Simulation summary

DFT (r2SCAN) gives an O atom (bonded to 2 In and 2 Zn; 3.44 Å from the defect) at interstitial H (charge -1; as a hydroxyl; nearest metals Zn at 2.4 Å, Zn at 2.4 Å, Zn at 2.5 Å, In at 2.7 Å and Ga at 2.8 Å) in amorphous InGaZnO4 (a-InGaZnO4) (remark: not checked against measurements; a learned potential made the glass; metals trap two of the electrons, and in HSE06 such forms are almost never as stable as charge +1; includes a lasting rearrangement of the glass; without the cell's charged background, about 0.2 eV higher per unit of positive charge; with the core hole its sign may differ) an initial-state O 1s binding-energy shift (relative to its element's mean in the defect-free film) of -0.13 eV and an initial-state O 1s binding-energy shift (relative to the same atom without the defect) of -0.02 eV.
rev-vdW-DF2 gives an adlayer of cod molecules on the (0001) surface of ruthenium (1.02 nm² cell, cod: 1,5-cyclooctadiene) a work function (1.0 per nm²) of 3.90 eV, a mean Bader charge per adsorbate (1.0 per nm²) of -0.56 e, a work function (2.0 per nm²) of 3.60 eV, a mean Bader charge per adsorbate (2.0 per nm²) of -0.48 e, a work function (2.9 per nm²) of 3.43 eV and a mean Bader charge per adsorbate (2.9 per nm²) of -0.46 e.
ωB97X-D3(BJ) predicts that the formation of CH3Si(CH3)2SiH3 from SiH(CH3)3 and SiH2 via gas-phase insertion has a Si-H distance (reacting bond in the first reactant) of 1.49 Å, a Si-H Mayer bond order (reacting bond in the first reactant) of 0.94 and a Hirshfeld charge on the Si in the first reactant of 0.36 e.
optB88-vdW//r2SCAN+rVV10 gives the reaction RuCpEt(CO)2 → Ru(C5H5)Et(CO)* + CO (RuCpEt(CO)2 = dicarbonyl(cyclopentadienyl)(ethyl)ruthenium) on amorphous Ta2O5 surface bearing 4.7 OH groups per nm² (simulation cell cross-section 1.27 nm²) (remark: r2SCAN+rVV10 missed its lab check on barriers; one patch of a glass that a learned potential made; the saddle may be that of another motion; the slab has a lower form) an activation barrier (from the adsorbed state) of 2.17 eV and a transition-state energy (relative to the separated reactants) of 0.86 eV.